Computed values

Within DFT-r2SCAN, NiMoO3 [R-3] (+1% biaxial strain in the (0001) plane) is found to have a density of states within about 0.2 eV of the Fermi energy of 0.328 states/eV per atom, a spin polarization around the Fermi energy of 69.09 %, a highest spin moment of any atom of 1.496 μ_B, a strain energy Es of 1.963 meV atom⁻¹ and a half-trace of the in-plane stress tensor (compression negative) of 2.943 GPa. Within SOGGA, AlIn₄PSb₄ [R3m] is found to have a density of states within about 0.2 eV of the Fermi energy of 0.040 states/eV per atom. In₂Se [P3̄m1] was studied in HSE12s, where its density of states within about 0.2 eV of the Fermi energy equals 0.275 states/eV per atom and its ⟨vF⟩ equals 8.745 10⁵ m/s. Within rev-vdW-DF2, MAX-phase GaMo₂C is found to have a density of states within about 0.2 eV of the Fermi energy of 0.576 states/eV per atom. MoHf₂N₃ [Immm] was studied in HLE17, where its density of states within about 0.2 eV of the Fermi energy equals 0.406 states/eV per atom. Within r²SCAN+SOC, ZnBaGe [P6₃/mmc] (under biaxial strain of +0.8% in the (0001) plane) is found to have a density of states within about 0.2 eV of the Fermi energy of 0.169 states/eV per atom. Within DFT-HSE06, Al₂InRe [I4/mmm] is found to have a density of states within about 0.2 eV of the Fermi energy of 0.226 states/eV per atom, a ⟨vF⟩ of 5.159 10⁵ m/s, a VRH shear modulus G of 65.70 GPa, a Hill-averaged Young's modulus of 172.6 GPa, an elastic stiffness coefficient c11 of 215.9 GPa and an elastic stiffness coefficient c12 of 168.9 GPa. La₂Si₂Te [R3̄m] was studied in HSEsol+SOC, where its density of states within about 0.2 eV of the Fermi energy equals 0.272 states/eV per atom. GaHf₂N [R3̄m] was studied in HISS, where its density of states within about 0.2 eV of the Fermi energy equals 0.283 states/eV per atom and its ⟨vF⟩ equals 6.334 10⁵ m/s. Within r²SCAN+D3(BJ)-ATM, Mo₈Ta [I4/mmm] is found to have a density of states within about 0.2 eV of the Fermi energy of 0.482 states/eV per atom. Cu₂BaB₂ [I4/mmm] was studied in DFT-r2SCAN, where its density of states within about 0.2 eV of the Fermi energy equals 0.320 states/eV per atom, its direction-averaged Drude plasma frequency equals 5.470 eV, its ab-plane unscreened plasma frequency equals 6.091 eV, its intraband plasma frequency ωp (E ∥ c) equals 3.943 eV, its direction-averaged ρλ equals 12.99 10⁻¹⁶ Ω m² and its ab-plane ρ × λ equals 11.04 10⁻¹⁶ Ω m². VTiHfN₃ [P3m1] (under biaxial strain of -1.6% in the (0001) plane) was studied in r²SCAN+SOC, where its density of states within about 0.2 eV of the Fermi energy equals 0.474 states/eV per atom, its strain energy Es equals 7.305 meV atom⁻¹ and its half-trace of the in-plane stress tensor (compression negative) equals -7.738 GPa.